Calculated properties

Ba(BF4)F in Pmn21 (temperature: 300) was studied in self-consistent phonons (a learned potential corrected by r2SCAN, on DFT's structure as the potential relaxed it when warm), where its lowest static frequency in the superlattice at 300 K by SCPH in a potential corrected to r2SCAN equals 21 cm⁻¹, its static frequency of the softest mode that doubles the cell at 300 K by SCPH in a potential corrected to r2SCAN equals 26 cm⁻¹, its static frequency of the lowest optical mode at Γ at 300 K by SCPH in a potential corrected to r2SCAN equals 21 cm⁻¹, its anharmonicity σ, with zero-point motion, at 300 K by SCPH in a potential corrected to r2SCAN equals 0.29, its volume at 300 K by SCPH in a potential corrected to r2SCAN equals 13.90 Å³ per atom and its vibrational free energy at 300 K by SCPH in a potential corrected to r2SCAN equals 31.1 meV per atom.